Simulation summary

At the r²SCAN+U level, Eu₂Cu(SO₄)₂(TeO₃)₂ in P1̄, triclinic shows a ΔHf of -1.92 eV atom⁻¹.